DFT results

Calculations on ordered Si₀.₅Ge₀.₅ [P-6m2, #187] ((0001) in-plane biaxial strain of +3.6%, no out-of-plane cell relaxation) with PBE0 yield a theoretical smallest valence-to-conduction band gap at the same k-point of 1.247 eV. Measurements on GeO2 (rutile, P42/mnm) at ambient pressure find a band gap of 4.68 eV. Calculations on rutile GeO₂ [P4₂/mnm, #136] (at 12 GPa) with GW (G₀W₀@PBE) yield a theoretical smallest valence-to-conduction band gap at the same k-point of 4.425 eV. Calculations on InAl₂PAs₂ [I-4m2, #119] (under biaxial strain of +0.75% in the (001) plane) with DFT (LDA) yield a theoretical smallest valence-to-conduction band gap at the same k-point of 1.190 eV. Calculations on MgCd₂Se₃ [I-4m2, #119] with DFT-r2SCAN yield a theoretical smallest valence-to-conduction band gap at the same k-point of 1.659 eV.